Simulation summary

crystal; system; functional; isotropic ¹¹B hyperfine coupling a [MHz]; axial ¹¹B hyperfine coupling b (A∥ = a + 2b) [MHz]; quadrupole coupling eQVzz/h of ¹¹B [MHz]; net spin on the atom (in its Voronoi cell) [electrons]
h-BN; (Vac(B) + Si(B)) complex, at the measured lattice, charge -3, spin 1/2, about C1 symmetry, nucleus: B with 3 N at 1.42 to 1.47 Å, 3.23 Å from the atom with the most spin; DD-PBE0 on HSE06 geometries; -0.80; 1.01; 3.59; 0.042